Calculated properties

crystal; space group; system; functional; substitution energy E_sub [eV]
NiAu7; Fm-3m, cubic; Pd_Au (next to 10 Au and 2 Ni), substituted fraction x = 1/28; r2SCAN+SOC; -0.4